First-principles data

Within Boltzmann equation in PET-MAD, on a structure that the potential relaxed and DFT didn't, SrZn2N2 (space group P-3m1) (temperature: 300, grain: 1) is found to have an average lattice thermal conductivity at 300 K for a grain size of 1 nm (BTE, machine-learning potential) of 1.11 W m⁻¹ K⁻¹.